At the HSE06 level, substitutional sulfur on the oxygen site (site 2 of 6) in LaTiNbO6 [C2, no. 5] (1 out of 24) (remark: doubtful: the cells may differ in a second way, such as a distortion that only some of them made, so their differences needn't come from the stated change) shows a ⟨dNN⟩ (dopant site, 2-fold coordination) of 2.368 Å and a relative variation of the volume per atom of 3.114 %. According to HSE06, a neutral Ca-on-Sn antisite (next to 8 Ca and 2 Sn) in Ca4MgSn3 [C2/c] (32-atom cell) (remark: doubtful) has an electronic density of states near the Fermi level (within about 0.4 eV) of 0.146 states/eV per atom.